DFT results

| Compound | Space group | Case | Functional | Average DOS within approximately ±0.2 eV of the Fermi level [states/eV per atom] |
|---|---|---|---|---|
| orthorhombic IrWO4 | Cmmm | at 5 GPa | DFT-LDA | 0.269 |